DFT results

tetragonal CdMgO2 (P-4m2, no. 115) / MACE-MPA-0 (machine-learned potential) / elastic stiffness coefficient c44: 42.84 GPa / max. Γ phonon freq. (computed cell): 480.0 cm-1 / polycrystalline Poisson's ratio ν (Hill average): 0.358 / speed of sound (longitudinal, polycrystalline): 5.312 km s⁻¹ / S-wave velocity of the polycrystalline material: 2.500 km s⁻¹ / Debye characteristic temperature from elastic data: 343.8 K
WMoSe4 (P-6m2) / r2SCAN+rVV10 / elastic stiffness coefficient c44: 15.91 GPa / polycrystalline Poisson's ratio ν (Hill average): 0.211
InNaO (P4/mmm) / MACE-MPA-0 (machine-learned potential) / elastic stiffness coefficient c44: 31.78 GPa / max. Γ phonon freq. (computed cell): 375.9 cm-1
trigonal CrFeCN (P3m1, no. 156), 1/1 superlattice / PET-OMat-S (machine-learned potential) / elastic stiffness coefficient c44: 22.92 GPa / max. Γ phonon freq. (computed cell): 635.1 cm-1 / polycrystalline Poisson's ratio ν (Hill average): 0.432 / speed of sound (longitudinal, polycrystalline): 6.393 km s⁻¹ / S-wave velocity of the polycrystalline material: 2.206 km s⁻¹ / Debye characteristic temperature from elastic data: 352.4 K
rhombohedral Mo2S2TeSe (R3m, no. 160), 2/2 superlattice / PBE+D3(BJ) / elastic stiffness coefficient c44: 22.78 GPa / polycrystalline Poisson's ratio ν (Hill average): 0.217
rhombohedral ScInAlGaO6 (R3, no. 146), 1/1 superlattice / MACE-MPA-0 (machine-learned potential) / elastic stiffness coefficient c44: 73.71 GPa / max. Γ phonon freq. (computed cell): 638.1 cm-1 / polycrystalline Poisson's ratio ν (Hill average): 0.286 / speed of sound (longitudinal, polycrystalline): 7.092 km s⁻¹ / S-wave velocity of the polycrystalline material: 3.884 km s⁻¹ / Debye characteristic temperature from elastic data: 583.8 K
rhombohedral CoPt2Ni2 (R3m, no. 160) / EAM (force field) / elastic stiffness coefficient c44: 54.73 GPa / polycrystalline Poisson's ratio ν (Hill average): 0.365 / speed of sound (longitudinal, polycrystalline): 4.253 km s⁻¹ / S-wave velocity of the polycrystalline material: 1.963 km s⁻¹ / Debye characteristic temperature from elastic data: 284.4 K
tetragonal BaSrW2O6 (P4/mmm, no. 123) / PET-OMat-S (machine-learned potential) / elastic stiffness coefficient c44: 49.09 GPa / max. Γ phonon freq. (computed cell): 583.1 cm-1
rhombohedral BaCaNCl (R3m, no. 160) / PET-MAD-S 1.6+D3(BJ) (machine-learned potential) / elastic stiffness coefficient c44: 30.93 GPa / max. Γ phonon freq. (computed cell): 405.1 cm-1 / polycrystalline Poisson's ratio ν (Hill average): 0.257 / speed of sound (longitudinal, polycrystalline): 4.689 km s⁻¹ / S-wave velocity of the polycrystalline material: 2.680 km s⁻¹ / Debye characteristic temperature from elastic data: 313.5 K
tetragonal In2PAs (P-4m2, no. 115) / PBEsol / elastic stiffness coefficient c44: 37.95 GPa / polycrystalline Poisson's ratio ν (Hill average): 0.295 / estimated Vickers hardness (empirical correlation): 4.320 GPa / speed of sound (longitudinal, polycrystalline): 4.350 km s⁻¹ / S-wave velocity of the polycrystalline material: 2.344 km s⁻¹ / Debye characteristic temperature from elastic data: 260.5 K
trigonal AgNiPdSn (P3m1, no. 156) / PET-OMat-S (machine-learned potential) / elastic stiffness coefficient c44: 17.83 GPa / max. Γ phonon freq. (computed cell): 249.1 cm-1
tetragonal HfZrGeSiO8 (I-4, no. 82), 1/1 superlattice / MACE-MPA-0 (machine-learned potential) / elastic stiffness coefficient c44: 72.98 GPa / max. Γ phonon freq. (computed cell): 795.6 cm-1 / polycrystalline Poisson's ratio ν (Hill average): 0.317 / speed of sound (longitudinal, polycrystalline): 7.135 km s⁻¹ / S-wave velocity of the polycrystalline material: 3.696 km s⁻¹ / Debye characteristic temperature from elastic data: 563.8 K